a (201)-oriented tetragonal Sm5Ir3 surface [P4/ncc, #130] was studied in DFT-r2SCAN, where its work function equals 2.82 eV.
a (103)-oriented tetragonal Pd4Cu surface [I4/mmm, #139] was studied in DFT-r2SCAN, where its work function equals 4.98 eV.
Within DFT-r2SCAN, the (11-21) surface of YPt5 [P6/mmm] is found to have a work function of 4.90 eV.
Within DFT-PBEsol, a (201)-oriented orthorhombic La3CuSn2 surface [Pnma, #62] is found to have a work function of 3.32 eV.
a (102)-oriented tetragonal UCo2Si2 surface [I4/mmm, #139] was studied in DFT-r2SCAN, where its work function equals 3.80 eV.
Experiment gives CoSi (P213) a work function of 4.87 eV (polycrystal). Within DFT (LDA), a (100)-oriented B20 CoSi surface [P213, #198] (no spin) is found to have a work function of 4.81 eV.
Within DFT-r2SCAN, a (010)-oriented orthorhombic Hf4PdCu surface [Cmmm, #65] is found to have a work function of 4.33 eV.
a (110)-oriented cubic Ta2WOs surface [Fm-3m, #225] was studied in DFT-r2SCAN, where its work function equals 4.80 eV.
Within DFT-r2SCAN, the (110) surface of NaB6 [Pm-3m] is found to have a work function of 4.71 eV.
Within DFT-r2SCAN, the (010) surface of Sc5Rh2Ga4 [Pbam] is found to have a work function of 3.63 eV.
Experiment gives PtSi (Pnma) a work function of 5.4 eV (approximate mid-value of reported values). Within r²SCAN+rVV10, a (111)-oriented orthorhombic PtSi surface is found to have a work function of 5.19 eV.
Within DFT-r2SCAN, a (111)-oriented orthorhombic Sc4Ni3Rh surface [Pmmm, #47] (no spin) is found to have a work function of 3.46 eV.